{"compound": "CuAl3O6", "space_group": "R3, rhombohedral", "method": "r2SCAN meta-GGA", "shear modulus G [GPa]": 146, "Young's modulus (Y) [GPa]": 365}